Computed values

formula & space group & system & theory & remark & enthalpy of formation [eV atom⁻¹] \\
\hline
rhombohedral AgCrTe$_2$ & No. 166 & - & r²SCAN & - & -0.26 \\
tetragonal Rh$_2$SnY$_3$ & No. 123 & - & r²SCAN & - & -0.83 \\
tetragonal AuCo$_2$Zr$_2$ & No. 127 & - & HSE & doubtful: it includes the strain energy of another functional's geometry & -0.18 \\
hexagonal GeInLa$_6$Pb & No. 174 & - & r²SCAN & - & -0.61 \\
triclinic BrClGe$_2$O$_2$Zn & No. 2 & - & r²SCAN+rVV10 & - & -1.23 \\
orthorhombic IO$_2$Ta & No. 63 & 2D form, 1L nanosheet & r²SCAN+D3(BJ) & - & -2.43 \\
tetragonal GaIr$_2$U$_2$ & No. 127 & - & r²SCAN & doubtful: it includes the strain energy of another functional's geometry & -0.62 \\
Ca5Ir3S9O3 & P-62m & - & HSE & doubtful & -1.16 \\
monoclinic Cd$_5$S$_4$SeTeZn & No. 6 & - & r²SCAN & - & -0.74 \\
NaPSe3 & P-1 & - & PBEsol+D3(BJ) & doubtful: it includes the strain energy of another functional's geometry & -0.38 \\
YScCu2O2TeSe & Imm2 & - & GGA-PBEsol & - & -1.87 \\
monoclinic BiGe$_2$SbTe$_6$ & No. 8 & - & PET-OMat-S (machine-learned potential) & - & -0.10 \\